DFT results

At the r²SCAN level, Ti₄VN₄ (#87) (nonmagnetic calculation) shows a G-modulus of 162 GPa and a tensile modulus of 401 GPa.
According to r²SCAN+U, Ni3NbO6 (Pbcn) has a heat of formation of -1.77 eV atom⁻¹.
At the derived from r²SCAN and from AFQMC on cohesion (with the RPA's size correction) level, ZnBe3O4 (I-42m) shows a cohesive energy density from auxiliary-field quantum Monte Carlo of 0.694 eV/Å³.
At the r²SCAN level, LiSbF₆ (#148) shows a net magnetization of 0.00 μB per atom.
According to r²SCAN, KBaCu₂Ti₂S₆ (#38) (remark: the magnetic order is undecided) has a net magnetization of 0.08 μB per atom.
At the r²SCANh level, Fe₄Mo₂O₉ (#2) (remark: the magnetic order is undecided) shows a net magnetization of 0.07 μB per atom.
At the r²SCAN level, HfV₆Rh (#129) shows a volume of 14.5 Å^3/atom.
At the r²SCAN+U level, GaRuNbO6 (P-1) shows a calculated bandgap of 1.64 eV.